compound & space group & system & functional & result \\
\hline
Cs2Sr2BiAs & P4mm & - & r2SCAN & computed minimum direct band gap 1.347 eV \\
ordered Mg0.25Cd0.75S0.75Te0.25 & Pmn2_1 & - & PBEsol & computed minimum direct band gap 1.364 eV \\
K2O (potassium oxide) & Pnma & - & HSE06 & computed minimum direct band gap 3.691 eV \\
Ga4NP2As & I-42m & +1.8% shear strain between [110] and [001] & HSE06 & computed minimum direct band gap 1.484 eV; strain energy per atom 1.504 meV/atom; σ_shear 1.472 GPa \\